Computed values

[r2SCAN+rVV10] single ruthenium adatom on tungsten (110) subjected to 3% in-plane biaxial compression: nearest W neighbor distance at the minimum-energy binding site = 2.40 Å, vertical adatom height in the most favourable adsorption site, referenced to the clean surface's outermost atom = 1.85 Å, QTAIM (Bader) charge at the minimum-energy site = -0.60 e, Hirshfeld spin moment (absolute value) of the adsorbed atom at its global-minimum adsorption site = 0.00 Bohr magnetons